A (101)-oriented surface of BiNbO4 in I41/a, no. 88 (film thickness 9.6 Å) was studied in GGA-PBEsol, where its conduction band minimum below the vacuum level equals 3.05 eV.